Simulation summary

At the harmonic transition-state theory on r²SCAN+rVV10//rev-vdW-DF2 level, the decomposition of SiH2Cl2* to SiHCl2* + H* over silicon-terminated TaSi2(10-12) with preadsorbed chlorine (9.2 atoms/nm²) (surface cell area 1.53 nm²) (remark: the same calculation in rev-vdW-DF2 missed its lab check on clean surfaces' barriers; the surface itself rearranges; the layer rearranges into a lower form than its reference; it may split as it lands; the layer has a lower arrangement that the search missed; the barrier may be too high, as the path starts above the reactants' lowest state; counts from the reactant's rearranged layer; the top may be too high, as its layer is in a higher form than the reactant's; may include a further rebuilding of the surface; the layer is metastable) shows a log10 of the forward rate constant in s⁻¹ at 200 °C of -13.8, a log10 of the forward rate constant in s⁻¹ at 300 °C of -9.3 and a log10 of the forward rate constant in s⁻¹ at 400 °C of -6.2.
At the rev-vdW-DF2//r²SCAN+rVV10 level, RuCp2 adsorbed on hydroxylated monoclinic ZrO2(-111), with 2.3 terminal OH, 2.3 bridging OH and 2.3 H2O per nm² (coverage 0.75 per nm², intact) (remark: not checked against measurements) shows an adsorption energy E_ads (negative = exothermic) of -0.62 eV.
At the TASK level, C on Si's site near the interface of nitrided SiO2 on the polar faces of 4H-SiC (5.8 Å into the 4H-SiC from interface 1 (4H-SiC Si face (0001), SiO2 nitrided)) (remark: one site in one model; shallow levels aren't counted) shows a stable charge state q for all Fermi levels in the 4H-SiC gap of 0.00 e.
According to r²SCAN+rVV10 on rescaled rev-vdW-DF2 geometries, Nb_Mo defect 4.6 Å beneath the Si-terminated hexagonal MoSi2(10-11) surface (remark: the same calculation in rev-vdW-DF2 missed its lab check on pure metals) has a reaction energy ΔE for host + Nb(s) → Nb-substituted host + Mo(s) of -0.16 eV.
At the RPBE//r²SCAN+rVV10 level, the reaction Ga(C2H5)3(g) → Ga(C2H5)2* + C2H5* (dissociative adsorption) at the two atoms of one dimer (bare As and bare As) on pristine AlAs(001) c(4×4)β (central dimer of the block, 1.28 nm² surface cell) (remark: not checked against measurements) shows an adsorption energy before reaction, E(adsorbed) − E(separated) of 0.38 eV and an energy of reaction from isolated reactants to product, at the best site identified of 0.07 eV.
At the r2SCAN level, an In atom (bonded to 6 O at 2.09 to 2.24 Å) in amorphous oxide with a metal composition of In:Ga:Zn = 2:1:3 (defect-free quenched configuration #4) (remark: such values missed their lab check, which had only other elements; a learned potential made the glass) shows a ¹¹⁵In quadrupolar coupling constant C_Q of -152 MHz and an EFG asymmetry parameter η of 0.56.
According to LC-ωPBE-D3(BJ)/SMD//B3LYP-D4 with no outer waters, the aqueous conversion of [Co(C7H5O2)(H2O)5]⁺ (octahedral, quartet, ligand bound by 1 carboxyl O) to [Co(C7H5O2)(H2O)4]⁺ (octahedral, quartet, ligand bound by 2 carboxyl O) (balanced by liquid water; ligand, in any protonation state: benzoate) (remark: not checked against measurements) has a ΔG° at 25 °C of -6.6 kJ/mol.
According to DD-r²SCAN, the Si_As–Cu_Ga complex in zinc-blende gallium monoarsenide (most stable configuration of each charge state) (remark: the pair may not be bound) has an E(2-/3-) - E_VBM of 1.36 eV, a pressure derivative of the (-2/-3) level position above the valence-band maximum of 20 meV/GPa and a pressure dependence of the (-2/-3) level depth below EC, d(EC − ET)/dP of 94 meV/GPa.
According to HSE06 on r²SCAN geometries, an O atom (bonded to 1 In, 1 Ga and 1 Zn; 3.80 Å from the defect) at interstitial H (charge +1; as a hydroxyl; nearest metals Ga at 2.2 Å, Zn at 2.4 Å, Zn at 2.4 Å, Zn at 2.5 Å and In at 2.7 Å) in amorphous InGaZnO4 cooled from the melt at 3 K/ps (remark: such values missed their lab check; a learned potential made the glass; the sign means little, as η is near 1) has a ¹⁷O quadrupolar coupling constant C_Q of -3.23 MHz.
At the rev-vdW-DF2//r²SCAN+rVV10 level, the reaction Hf* + 4 F* + 2 NH3(g) → Hf vacancy + HfF4(NH3)2(g) at a top Hf atom (originally bonded to 6 F; already out on the surface, 6.3 Å from its lattice site) on fluorinated monoclinic HfO2(-111), with 18.3 F per nm² (in a rebuilt form of the surface, 1.31 nm² cell) (remark: not checked against measurements; the surface has many rebuilt forms, and lower ones may exist; the surface is metastable, as it has a lower form) shows an overall reaction energy per atom removed of 0.24 eV.
At the rev-vdW-DF2 on r²SCAN+rVV10 geometries level, the reaction Ca-O + HF → Ca-F + H-O of one molecule with one Ca-O bond in glassy CaMgSi2O6 (minimum encountered when sampling such bonds) (remark: the same calculation in r2SCAN+rVV10 missed its lab check on reaction energies; a learned potential made the glass; the search is unsure in glasses with a metal) shows a net reaction energy E_rxn (reference: molecule in vacuum and empty glass matrix, negative values favorable) of -1.57 eV.
According to r2SCAN, carborundum (SiC) [F-43m, #216] (under (001)[100] shear, all other stress components relaxed) has a deformation energy (21% strain in shear) of 353.5 meV per atom, a deformation energy (24.5% strain in shear) of 470.6 meV per atom, a deformation energy (28% strain in shear) of 598.9 meV per atom, a deformation energy (31.5% strain in shear) of 740.5 meV per atom, a deformation energy (35% strain in shear) of 900.2 meV per atom and a deformation energy (35.9% strain in shear) of 966.3 meV per atom.
At the ωB97M-V/SMD//B3LYP-D4 level, the Ge–O bond-breaking reaction in acid hydrolysis of SiGe oxide with H3O⁺(aq), modeled by the Ge(OH)3-OSiH3 cluster (1 M etchant, 2 more waters treated explicitly, associative channel, distinct from the lowest-lying path found) (remark: this method missed its lab check; probably too high, as the hydronium must stay beside the bond) shows an overall free-energy barrier ΔG‡ (25 °C, largest climb from the reactants or any earlier minimum) of 59.6 kJ/mol.
At the LAK + Landauer transport level, Al at the Σ3 [1-10] symmetric tilt grain boundary with (111) boundary plane in bcc W (solute in place of W, solute density per area 5.75 nm⁻²) (remark: the same calculation in r2SCAN missed its lab check on pure metals' clean boundaries; the solute changed the boundary's structure; may not be converged) shows an additional specific resistance due to the solute of 1.39 fΩ m², a RA product of 3.06 fΩ m², a ⟨R⟩, average electron reflection probability of 69.3 % and an area-normalised Landauer conductance, G/A of 0.2262 ×10¹⁵ S/m².
According to TASK on r²SCAN geometries, Si (Fd-3m) with Mn on 0.781% of the Si sites (3.9×10²⁰ cm⁻³) (periodic array of neutral dopants, at the undoped r2SCAN lattice, no spin-orbit coupling) (remark: not checked against measurements; its carriers are neither clearly free nor bound) has a dopant-induced CB edge shift (host-core reference) of 0.033 eV, a band-unfolding weight of the CBM state of 97 %, a fraction of the conduction band edge state on manganese of 3.2 % and a minority-minus-majority spin splitting of the conduction band minimum (CBM) of -0.033 eV.
According to r²SCAN ΔSCF on r²SCAN+rVV10 geometries, a Cl atom (bonded to Mo; 4.0 Å above the adsorbate-free surface's top heavy atom) of intact adsorbed MoOCl4 on bare monoclinic HfO2(-111) (coverage 0.76 per nm²) (remark: its lab check passed, but had no case like this; less sure, as electrons probably drifted into a level that the hole pulls down) has a Cl 2p3/2 core ionization energy (relative to the vacuum level of the surface with no adsorbate, calibrated using one experimental peak) of 203.80 eV.
According to rev-vdW-DF2, the band of the antisymmetric C-H stretch of CH3 bonded to Si (6 modes per cell) at the reacting site before the step O-SiMe3* + TiCl4 → O-TiCl3* + SiMe3Cl (earlier: SiMe3(NMe2) binds at O-H and loses NMe2 as HNMe2) on hydroxylated α-Al2O3(0001) with a bridging OH density of 15.3 nm⁻² (cell area 1.4 nm²) (remark: such values missed their lab check in r2SCAN+rVV10) has an intensity-weighted centroid of the harmonic frequencies of 2997 1/cm.
According to r²SCAN+rVV10, an isolated W adatom on one Rh layer pseudomorphic with Ir(111) (remark: not checked against measurements; the program warned about an electronic state; the added element's arrangement is assumed) has a hopping barrier along the easiest diffusion direction of 0.559 eV.
At the r2SCAN level, Pd_i at the Lomer dislocation in elemental silicon (Si) [Fd-3m, #227] (Burgers vector 1/2⟨110⟩, line along ⟨110⟩, glide plane (001), core structure: 5/7 ring, one defect per 15.4 Å of line) (remark: the crystal between the cell's cores is strongly sheared) shows a d_min(Pd–X) in bulk, X = any neighboring atom, charge state 0 of 2.46 Å, a Lowdin charge of Pd, bulk defect in charge state 0 of 0.43 e and a relaxation volume in the bulk, charge state 0 of 7.8 Å³.
According to RPBE on r²SCAN geometries, the point defect Sb_Hf in hafnium(IV) carbide (HfC) [Fm-3m, #225] (rich limits from the elemental reference phases or the onset of spontaneous vacancy formation, neglecting secondary compound phases) (remark: not checked against measurements) has a dissolution energy of Sb from bulk Sb (Hf-rich) of 5.81 eV and a dissolution energy of Sb from bulk Sb (C-rich) of 4.69 eV.
At the r²SCAN+rVV10 level, the reaction H(g) + F* → HF(g) (abstraction by a radical) at a surface C atom on otherwise H-covered diamond(110) (a neighbouring C bears H, 1.07 nm² cell) (remark: this method missed its lab check on barriers) shows a surface reaction barrier from the adsorbed reactant, E_act of 0.65 eV, a transition state energy with respect to the isolated reactants of 0.57 eV, an activation energy of the reverse reaction starting from the adsorbed products of 1.83 eV and an overall energy barrier including desorption (largest rise from any state to a later one) of 0.65 eV.
At the r²SCAN+rVV10 level, the short-circuited W(110)/Pca2_1-Hf0.5Zr0.5O2(001)/W(110) heterostructure (8 cation layers thick, ordered cation sublattice, bcc W matched to the film's in-plane cell, single-domain model with abrupt interfaces, polarization taken relative to cubic fluorite, polarization pointing upward, one added H between cation layers 2 and 3 from the bottom, 1 H per 79 Å², neutral supercell, layer indices from the interface at the tail of P) (remark: not checked against measurements) shows a shift of the local bands in cation layer 7 caused by the defect, measured from the Fermi energy of -0.08 eV and a shift of the local bands in cation layer 8 caused by the defect, measured from the Fermi energy of 0.00 eV.
According to PBEsol ΔSCF on r²SCAN+rVV10 geometries, a surface Pt atom (bonded to 9 Pt, and to Si of the adsorbate; 0.1 Å above the adsorbate-free surface's top heavy atom; one of 2 alike) beside reacted SiH3(NiPr2) (split into C6H14NSi (on Pt) and 3 × H (on Pt)) on bare Pt(111) (coverage 0.94 per nm²) (remark: its lab check passed, but had no case like this; other products may be lower) has a Pt 4f7/2 binding energy (referenced to the Fermi level, calibrated to one measured line) of 71.27 eV and a ΔEB(Pt 4f7/2) relative to the substrate line of 0.21 eV.
At the HSE06 level, the point defect Cr_Zn in zinc-blende ZnS [F-43m, #216] (most stable configuration of each charge state) (remark: not checked against measurements) shows a shift of the defect formation energy on -1.5% hydrostatic volume change, q = -1, Fermi level pinned at the valence band maximum of 25 meV, a shift of the defect formation energy on +1.5% hydrostatic volume change, q = -1, Fermi level pinned at the valence band maximum of -27 meV, a strain-induced change in formation energy of the defect in charge state -1 with the Fermi level at the valence band maximum, most favourable orientation, (001) biaxial strain of -2% of -39 meV, a strain-induced change in formation energy of the defect in charge state -1 with the Fermi level at the valence band maximum, most favourable orientation, (001) biaxial strain of +2% of -130 meV, an E_form(ε = -1%) − E_form(ε = 0), uniaxial σ ∥ [110], q = -1, EF = EV, lowest-energy orientation of -36 meV and an E_form(ε = +1%) − E_form(ε = 0), uniaxial σ ∥ [110], q = -1, EF = EV, lowest-energy orientation of -34 meV.